Crystal & Symmetry & System & Functional & Remark & Result \\
\hline
intrinsic stacking fault on the (111) plane of an fcc Ag$_{0.917}$Al$_{0.083}$ random solid solution & - & without solute segregation & RPBE on r2SCAN geometries & the same calculation in r2SCAN missed its lab check & stacking fault energy 5.3 mJ/m² \\
CdTe & F-43m & coherent twin boundary on (111), a rotation twin, with 2×10²⁰ free holes per cm³ & LDA on r2SCAN geometries & not checked against measurements & fault energy per unit area 7.3 mJ/m² \\
indium arsenide InAs & P6$_3$mc & four-layer cubic inclusion on (0001), both interfaces combined & LDA on r2SCAN geometries & not checked against measurements & fault energy per unit area -70.7 mJ/m² \\
SiC & F$\bar{4}$3m & (111) CTB, rotation twin, n = 2×10²⁰ cm⁻³ & PBEsol on r2SCAN geometries & not checked against measurements & fault energy per unit area -6.5 mJ/m² \\
Rh & Fm-3m & intrinsic stacking fault on (111) & DFT (r2SCAN) & - & fault energy per unit area 248 mJ/m²; unrelaxed fault energy 253 mJ/m² \\
I2 stacking fault on (0001) in a random wurtzite Al0.667Sc0.333N alloy & - & without solute segregation & PBEsol on r2SCAN geometries & the same calculation in r2SCAN missed its lab check; a relaxation didn't converge & stacking fault energy 504 mJ/m² \\
Ta & Im$\bar{3}$m & (112) CTB, after in-plane rigid-body translation from the ideal structure, 3% tensile strain normal to the plane, including work against the constant stress & RPBE on r2SCAN geometries & not checked against measurements & fault energy per unit area 203 mJ/m² \\
zinc telluride ZnTe & F$\bar{4}$3m & (111) CTB, rotation-type twin, free-carrier density 2×10²⁰ h⁺/cm³ & LDA on r2SCAN geometries & not checked against measurements & fault energy per unit area 11.4 mJ/m² \\
BAs & F-43m & intrinsic stacking fault on (111), under 2% compressive biaxial strain in the plane & DFT (r2SCAN) & not checked against measurements & fault energy per unit area 14.7 mJ/m² \\
aluminum arsenide AlAs & F$\bar{4}$3m & (111) CTB, rotation twin, n = 2×10²⁰ cm⁻³ & HSE06 on r2SCAN geometries & not checked against measurements; the cell has little or no gap & fault energy per unit area 14.8 mJ/m² \\
Cd & P6$_3$/mmc & intrinsic I$_2$ fault on the (0001) plane & PBEsol on r2SCAN geometries & not checked against measurements & fault energy per unit area 71.8 mJ/m² \\
Pd & Fm$\bar{3}$m & (111) CTB, biaxially stretched by 2% in the plane & PBEsol on r2SCAN geometries & not checked against measurements & fault energy per unit area 89.8 mJ/m² \\